{"formula": "InAlP2", "sg": "R3m", "case": "-1.2% uniaxial strain along [11-20]", "xc": "r2SCAN meta-GGA", "hole eff. mass (directional harmonic avg.) [m_e]": 0.298, "elastic strain energy [meV per atom]": 1.167, "uniaxial stress (+ tensile, − compressive) [GPa]": -1.356}
{"formula": "Sn2AuPd3", "sg": "P-3m1, #164", "case": "uniaxial strain ∥ [1-100]: +2%", "xc": "PW91", "cell volume per atom [Å³ per atom]": 18.2}